Computed values

Within r²SCAN, the BaSiP2 (111) surface [C2/c, no. 15] is found to have a surface energy of 0.7 J m⁻².
Within HSE06, Sr2Hf3O8 [C2/m] is found to have a calculated band gap of 6.0 eV.
Within r²SCAN, Bi4Au3Pr3 [I-43d, no. 220] is found to have a volume of 27 Å³ per atom.
Within r²SCAN, CoZrGe2 [P4/nmm, no. 129] is found to have a volume of 16 Å³ per atom.
BeZnTe2 [I-42d, no. 122] was studied in r²SCAN+rVV10, where its bulk elastic modulus equals 56 GPa.
the cubic perovskite potassium magnesium trifluoride (100) surface was studied in r²SCAN, where its surface energy equals 0.6 J m⁻².
AsSe2 [P21, no. 4] was studied in r²SCAN+rVV10, where its total magnetic moment per atom equals 0.0 μB per atom.
PdNa2S2 [Cmc21, no. 36] (light: 405, lifetime: 1, gap: G0W0, bands: semilocal) was studied in AMSET (on r²SCAN's bands), where its electron mobility μn in the solar cell equals 16.9 cm²/Vs and its hole mobility μp in the solar cell equals 4.4 cm²/Vs.